a learned potential, quasi-harmonic to first order, on a structure that the potential relaxed and DFT didn't predicts that Hf2Pt2SnGe (R3m) has a thermal expansion coefficient along the c axis at room temperature from a machine-learned potential of 6.6 ppm/°C.

a learned potential, quasi-harmonic to first order, on a structure that the potential relaxed and DFT didn't gives Sc15GdO24 (R-3) a thermal expansion coefficient along the c axis at room temperature from a machine-learned potential of 5.7 ppm/°C.